Simulation summary

BaGeSi3O9 (P-6c2) was studied in r2SCAN, where its average Bader volume of Ba equals 25.6 Å^3, its average Bader volume of Ge equals 5.7 Å^3, its average Bader volume of Si equals 2.8 Å^3 and its average Bader volume of O equals 15.4 Å^3. Within r2SCAN+rVV10, BaPt2SnBi (P21/m, no. 11) is found to have an average Bader volume of Ba of 25.7 Å^3, an average Bader volume of Pt of 26.1 Å^3, an average Bader volume of Sn of 21.4 Å^3 and an average Bader volume of Bi of 25.2 Å^3. Within r2SCAN, NaAcTi2O6 (Imm2, no. 44) is found to have an average Bader volume of Na of 8.5 Å^3, an average Bader volume of Ac of 19.5 Å^3, an average Bader volume of Ti of 6.7 Å^3 and an average Bader volume of O of 13.0 Å^3. Sc6C2PS3 (C2/m, no. 12) was studied in r2SCAN, where its average Bader volume of Sc equals 10.1 Å^3, its average Bader volume of C equals 18.8 Å^3, its average Bader volume of P equals 24.9 Å^3 and its average Bader volume of S equals 24.2 Å^3. Within r2SCAN, V2Mn3Si (Cmmm, no. 65) is found to have an average Bader volume of V of 11.5 Å^3, an average Bader volume of Mn of 13.4 Å^3 and an average Bader volume of Si of 16.6 Å^3. VCr2Ir3 (Cmmm) was studied in r2SCAN, where its average Bader volume of V equals 8.9 Å^3, its average Bader volume of Cr equals 9.4 Å^3 and its average Bader volume of Ir equals 17.9 Å^3. Within r2SCAN, Ca2Pt3CuAs4 (P-4m2, no. 115) is found to have an average Bader volume of Ca of 13.9 Å^3, an average Bader volume of Pt of 23.3 Å^3, an average Bader volume of Cu of 14.4 Å^3 and an average Bader volume of As of 19.3 Å^3. Within r2SCAN+rVV10, Ba3Bi2 (I-42d, no. 122) is found to have an average Bader volume of Ba of 33.7 Å^3 and an average Bader volume of Bi of 61.6 Å^3.